DFT results

- Al5GaP2Sb4 in Cm, No. 8, +4.5% axial strain along [010] at fixed cross-section: GGA-PBEsol average nearest-neighbour interatomic distance 2.547 Å, minimum first-shell coordination distance d_min of Al 2.469 Å, longest Al–neighbour distance in the first coordination sphere 2.710 Å
- BaO6SrZr2 in Pmm2, No. 25, (001) biaxial strain, ε = +1.5%: HSEsol calculated bandgap 4.6 eV
- anatase HfO2, (001) biaxial strain, ε = -0.5%: GGA-PBEsol strain component in the direction normal to (001) 0.647 %
- ordered Cd0.5Hg0.5Te in P3m1, No. 156, +5.4% shear deformation between [11-20] and [1-100]: PET-MAD-S 1.6 (machine-learned potential) E_strain 3.962 meV per atom, shear component of the stress tensor 0.661 GPa